tetragonal SrAu3Si (space group P4/nmm) / r2SCAN / magnetic moment 0.00 μB/atom
CaNi4P3 (space group P4/mmm) / r2SCAN / magnetic moment 0.00 μB/atom
orthorhombic K2MnO3 (space group Cmcm) / r2SCAN+U / magnetic moment 0.00 μB/atom
tetragonal lithium pyrosilicate (space group P-42_1m) / r2SCAN / magnetic moment 0.00 μB/atom
tetragonal NiTaO4 (space group I4_1md) / r2SCAN / magnetic moment 0.17 μB/atom
monoclinic CaMnSi2O6 (space group C2/c) / r2SCAN+U / magnetic moment 0.00 μB/atom
orthorhombic Th2RuSi3 (space group Imm2) / r2SCAN / magnetic moment 0.00 μB/atom
monoclinic LiMn2P5O16 (space group Pc) / r2SCAN+U (remark: the magnetic order is undecided) / magnetic moment 0.33 μB/atom